Simulation summary

Co2B2O3Se3 (P-3c1, trigonal) was studied in r2SCAN+rVV10, where its net spin moment equals 0.00 μB per atom. Mn2Si3O8 (P-4, tetragonal) was studied in r2SCAN+U, where its net spin moment equals 0.00 μB per atom. Within r²SCAN, Al2AuCr (Pmmn, orthorhombic) (remark: the magnetic order is undecided) is found to have a net spin moment of 0.09 μB per atom. Within r²SCAN, Fe2BaGeSe6 (P32, trigonal) is found to have a net spin moment of 0.00 μB per atom. Mg3O2Se (Cmc21) was studied in r2SCAN+rVV10, where its net spin moment equals 0.00 μB per atom. Within r2SCAN+rVV10, VSbP (P2/m, monoclinic) (remark: the magnetic order is undecided) is found to have a net spin moment of 0.00 μB per atom. Within r2SCAN+U, PdCoSr2O4 (Pmn21, orthorhombic) is found to have a net spin moment of 0.00 μB per atom. CoGa2TiO6 (Pnnm) was studied in r2SCAN+U, where its net spin moment equals 0.00 μB per atom. LiBC2O6 (C2, monoclinic) was studied in r²SCAN, where its net spin moment equals 0.00 μB per atom. BaMg2Te3 (Cc) was studied in r²SCAN, where its net spin moment equals 0.00 μB per atom. Within r2SCAN+U, LuCuO3 (P-1) is found to have a net spin moment of 0.00 μB per atom. GeV2S4 (Pm) was studied in r2SCAN+rVV10, where its net spin moment equals 0.57 μB per atom.